Calculated properties

Task: estimate the transition-state theory on optB88-vdW//r2SCAN+rVV10 result for the reaction O-[C3H9Si]* + Hf(NO3)4 → O-Hf(NO3)3* + [C3H9Si]NO3 at a full inhibitor layer of (dimethylamino)trimethylsilane (bound by SiMe3(NMe2) + H* → SiC3H9* + C2H7N; 2.5 per nm²), less one molecule per cell, on amorphous HfO2 with 6.7 OH per nm² (1.19 nm² cell, gas at 10 Pa) (remark: not checked against measurements; one patch of a glass that a learned potential made; with estimated vibrations).
Answer: log10 of the net rate per site in s⁻¹ at 150 °C, ignoring competing reactions -9.8, log10 of the net rate per site in s⁻¹ at 250 °C, ignoring competing reactions -5.4 and log10 of the net rate per site in s⁻¹ at 350 °C, ignoring competing reactions -3.3